PBE+D3(BJ) run on monoclinic HfZrS2TeSe [Pm], biaxially strained by -2.4% in the (001) plane finished: longest distance from S to its first shell of neighbours = 2.555 Å, strain normal to the (001) plane = 1.152 %